Computed values

DFT-r2SCAN run on Sc3ZnGa3Ge2 in P-62m, #189 finished: near-Fermi-level density of states (DOS, window half-width ≈ 0.2 eV) = 0.409 states/eV per atom
rMS-RPBEl run on MnNiSe3 in R-3 finished: near-Fermi-level density of states (DOS, window half-width ≈ 0.2 eV) = 0.569 states/eV per atom, spin polarization ratio near the Fermi energy = -1.98 %, largest on-site spin moment = 2.981 Bohr magnetons
DFT-PBEsol run on La3Bi2Te in P-3m1, #164, (11-20)-oriented surface, 9.2 Å thick film finished: near-Fermi-level density of states (DOS, window half-width ≈ 0.2 eV) = 0.475 states/eV per atom
DFT-PBEsol run on BaCaAg2Zn2 in P-3m1, (11-20) surface, 7.0 Å film finished: near-Fermi-level density of states (DOS, window half-width ≈ 0.2 eV) = 0.636 states/eV per atom
r2SCAN+D3(BJ)-ATM run on Ca5Au2 in C2/c, #15, (001)-oriented surface, 7.6 Å thick film finished: near-Fermi-level density of states (DOS, window half-width ≈ 0.2 eV) = 0.707 states/eV per atom
DFT-HSE06 run on Sc3SbSe2 in C2/c, (010) surface, 11.7 Å film finished: near-Fermi-level density of states (DOS, window half-width ≈ 0.2 eV) = 0.485 states/eV per atom
r2SCAN+rVV10 run on Mg4NbPd5 in P4/mmm, #123, (110)-oriented surface, 8.3 Å thick film finished: near-Fermi-level density of states (DOS, window half-width ≈ 0.2 eV) = 0.514 states/eV per atom
DFT-r2SCAN run on Y3Ru2Zn in P4/mmm, #123, (101)-oriented surface, 12.9 Å thick film finished: near-Fermi-level density of states (DOS, window half-width ≈ 0.2 eV) = 0.592 states/eV per atom
DFT-r2SCAN run on PtPd5GeSi2 in Amm2, #38, (010)-oriented surface, 22.3 Å thick film finished: near-Fermi-level density of states (DOS, window half-width ≈ 0.2 eV) = 0.205 states/eV per atom
HSEsol run on ScPt2Zn in I-4m2, #119 finished: near-Fermi-level density of states (DOS, window half-width ≈ 0.2 eV) = 0.263 states/eV per atom, ⟨vF⟩ = 7.392 10⁵ m/s
DFT (LDA) run on ScCoNiGe2 in I-4m2, #119 finished: near-Fermi-level density of states (DOS, window half-width ≈ 0.2 eV) = 0.963 states/eV per atom, largest on-site spin moment = 0.000 Bohr magnetons
r2SCAN+rVV10 run on TiCo4Ge6 in I-42m, (100) surface, 9.1 Å film finished: near-Fermi-level density of states (DOS, window half-width ≈ 0.2 eV) = 0.410 states/eV per atom, spin polarization ratio near the Fermi energy = 8.43 %, largest on-site spin moment = 1.684 Bohr magnetons
DFT-HSE06 run on Rh3Cu in R-3m, (11-20) surface, 8.0 Å film finished: near-Fermi-level density of states (DOS, window half-width ≈ 0.2 eV) = 0.684 states/eV per atom
WC run on Rh3Sn in I4/mmm, #139 finished: near-Fermi-level density of states (DOS, window half-width ≈ 0.2 eV) = 1.338 states/eV per atom, ⟨vF⟩ = 1.990 10⁵ m/s
DFT-HSE06 run on Mn2Rh3Si in Cmmm, #65, (010)-oriented surface, 6.3 Å thick film finished: near-Fermi-level density of states (DOS, window half-width ≈ 0.2 eV) = 0.299 states/eV per atom, spin polarization ratio near the Fermi energy = 9.60 %, largest on-site spin moment = 4.412 Bohr magnetons
r2SCAN+SOC run on TaMo3C2N2 in P-6m2, #187, (11-20)-oriented surface, 4.3 Å thick film finished: near-Fermi-level density of states (DOS, window half-width ≈ 0.2 eV) = 0.608 states/eV per atom
DFT-HSE06 run on FeCo2Pt5Ni2 in P2/m, #10 finished: near-Fermi-level density of states (DOS, window half-width ≈ 0.2 eV) = 0.308 states/eV per atom, spin polarization ratio near the Fermi energy = -29.09 %, largest on-site spin moment = 3.552 Bohr magnetons
optB88-vdW run on YAuCuSi2, (100) slab, around 10 angstroms thick, outermost gold swapped out for cadmium finished: near-Fermi-level density of states (DOS, window half-width ≈ 0.2 eV) = 0.475 states/eV per atom
DFT-PBEsol run on RhCo4 in I4/mmm, #139, (110)-oriented surface, 7.2 Å thick film finished: near-Fermi-level density of states (DOS, window half-width ≈ 0.2 eV) = 1.317 states/eV per atom, spin polarization ratio near the Fermi energy = -54.45 %, largest on-site spin moment = 1.917 Bohr magnetons
r2SCAN+D3(BJ)+SOC run on IrB3 in P-6m2, #187, (11-20)-oriented surface, 7.3 Å thick film finished: near-Fermi-level density of states (DOS, window half-width ≈ 0.2 eV) = 0.371 states/eV per atom
DFT-PBEsol run on ZrPdSn in P63/mmc, #194, (10-10)-oriented surface, 12.1 Å thick film finished: near-Fermi-level density of states (DOS, window half-width ≈ 0.2 eV) = 0.737 states/eV per atom
TM run on CrIr in P-6m2, #187 finished: near-Fermi-level density of states (DOS, window half-width ≈ 0.2 eV) = 0.885 states/eV per atom, ⟨vF⟩ = 4.080 10⁵ m/s
MVS run on ScPtCu in I4mm, #107, (100)-oriented surface, 6.7 Å thick film finished: near-Fermi-level density of states (DOS, window half-width ≈ 0.2 eV) = 0.526 states/eV per atom
optPBE-vdW run on ordered Mn2Ga0.5Al2.5 in C2/m, #12, (100)-oriented surface, 17.7 Å thick film finished: near-Fermi-level density of states (DOS, window half-width ≈ 0.2 eV) = 0.742 states/eV per atom, spin polarization ratio near the Fermi energy = -20.42 %, largest on-site spin moment = 3.418 Bohr magnetons